HfZr2Nb2N5 [R3m], at 8 GPa | r2SCAN+SOC | density of states N(E) averaged over approximately E_F ± 0.2 eV: 0.330 states/eV per atom
Ta2CSi [R-3m] | r²SCAN | density of states N(E) averaged over approximately E_F ± 0.2 eV: 0.637 states/eV per atom | Fermi velocity averaged over the Fermi surface: 5.377 10⁵ m/s
CaPd2Si2 [I4/mmm, tetragonal] | GGA-PBEsol | density of states N(E) averaged over approximately E_F ± 0.2 eV: 0.520 states/eV per atom | intraband plasma frequency ω_p (isotropic average): 5.256 eV | basal-plane Drude plasma energy ħω_p: 5.186 eV | ħω_p,c: 5.394 eV | bulk resistivity × MFP, directional mean: 10.79 10⁻¹⁶ Ω m² | basal-plane ρλ: 10.37 10⁻¹⁶ Ω m²
VWSe4, sheet | LDA | density of states N(E) averaged over approximately E_F ± 0.2 eV: 0.429 states/eV per atom
ScZrRu3Ni3 [P-4m2, tetragonal] | GGA-PBEsol | density of states N(E) averaged over approximately E_F ± 0.2 eV: 1.012 states/eV per atom
In5N2P3 [Cm, monoclinic], under biaxial strain of -2% in the (11-20) plane | TPSS | density of states N(E) averaged over approximately E_F ± 0.2 eV: 0.074 states/eV per atom
Au4CuIn2Sn [Pmm2, orthorhombic], external pressure of 4 GPa | GGA-PBEsol | density of states N(E) averaged over approximately E_F ± 0.2 eV: 0.334 states/eV per atom
La2FeAlO6 [P4/mmm], at 5 GPa | LDA | density of states N(E) averaged over approximately E_F ± 0.2 eV: 0.268 states/eV per atom | spin polarization near E_F: -55.63 %
W2MoN3 [P-6m2, hexagonal], under biaxial strain of +2% in the (0001) plane | GGA-PBEsol | density of states N(E) averaged over approximately E_F ± 0.2 eV: 0.545 states/eV per atom | strain-induced change in total energy: 16.59 meV/atom | average in-plane stress (σ_xx + σ_yy)/2 (tensile > 0): 12.87 GPa
Pt (platinum) [Fm-3m, cubic] | r²SCAN | density of states N(E) averaged over approximately E_F ± 0.2 eV: 1.749 states/eV per atom | Fermi velocity averaged over the Fermi surface: 4.360 10⁵ m/s | melting temperature T_m: 1577 K [experiment: melting point 1769 °C (freezing point)]
NbTi3Si2Ge2 [Pmmm, orthorhombic], [001] axis strained uniaxially by -1% | r²SCAN | density of states N(E) averaged over approximately E_F ± 0.2 eV: 0.534 states/eV per atom | strain-induced change in total energy: 0.649 meV/atom | uniaxial stress σ (positive in tension): -1.455 GPa
InBNSb [R3m, rhombohedral] | GGA-PBE | density of states N(E) averaged over approximately E_F ± 0.2 eV: 0.137 states/eV per atom
Li3Hg [Fm-3m, cubic] | GGA-PBE | density of states N(E) averaged over approximately E_F ± 0.2 eV: 0.405 states/eV per atom | Fermi velocity averaged over the Fermi surface: 8.057 10⁵ m/s
CuGeO2 [P4/nmm, tetragonal] | rev-vdW-DF2 | density of states N(E) averaged over approximately E_F ± 0.2 eV: 0.275 states/eV per atom
tetragonal yttrium dicarbide [I4/mmm, tetragonal] | GGA-PBE | density of states N(E) averaged over approximately E_F ± 0.2 eV: 0.264 states/eV per atom | Fermi velocity averaged over the Fermi surface: 9.185 10⁵ m/s
Fe5Pt3Ni2 [P4/mmm], at 10 GPa | GGA-PBEsol | density of states N(E) averaged over approximately E_F ± 0.2 eV: 0.697 states/eV per atom | spin polarization near E_F: -37.48 % | largest single-site spin moment (m_max): 2.677 μB
AgIn [C2/m, monoclinic], under biaxial strain of +3% in the (001) plane | GGA-PBEsol | density of states N(E) averaged over approximately E_F ± 0.2 eV: 0.341 states/eV per atom | Fermi velocity averaged over the Fermi surface: 11.79 10⁵ m/s | average in-plane stress (σ_xx + σ_yy)/2 (tensile > 0): 2.353 GPa
LaTiAl4 [P6/mmm, hexagonal], +4.5% [11-20] uniaxial strain, lateral dimensions fixed | rev-vdW-DF2 | density of states N(E) averaged over approximately E_F ± 0.2 eV: 0.715 states/eV per atom | strain-induced change in total energy: 18.26 meV/atom | uniaxial stress σ (positive in tension): 6.217 GPa
Ni3Al4 [C2/m, monoclinic], biaxially strained by +2.4% in the (100) plane, cell otherwise fixed | GGA-PBEsol | density of states N(E) averaged over approximately E_F ± 0.2 eV: 0.507 states/eV per atom | strain-induced change in total energy: 12.01 meV/atom | average in-plane stress (σ_xx + σ_yy)/2 (tensile > 0): 5.613 GPa
MoN (molybdenum mononitride) [P63/mmc, hexagonal] | GGA-PBEsol | density of states N(E) averaged over approximately E_F ± 0.2 eV: 0.382 states/eV per atom | ΔE relative to P63mc: 10.58 meV/atom
WNb [Pm-3m, cubic], external pressure of 8 GPa | LDA | density of states N(E) averaged over approximately E_F ± 0.2 eV: 0.497 states/eV per atom | Fermi velocity averaged over the Fermi surface: 9.467 10⁵ m/s
Cu3CTe [Amm2, orthorhombic], cell parameters taken from Cu3CSe | r²SCAN | density of states N(E) averaged over approximately E_F ± 0.2 eV: 0.454 states/eV per atom
CuO (cupric oxide) [P42/mmc, tetragonal], under biaxial strain of +1% in the (001) plane | r²SCAN | density of states N(E) averaged over approximately E_F ± 0.2 eV: 0.536 states/eV per atom | Fermi velocity averaged over the Fermi surface: 3.061 10⁵ m/s
TiVCSi [R3m, rhombohedral], external pressure of 6 GPa | rev-vdW-DF2 | density of states N(E) averaged over approximately E_F ± 0.2 eV: 0.786 states/eV per atom | Fermi velocity averaged over the Fermi surface: 2.832 10⁵ m/s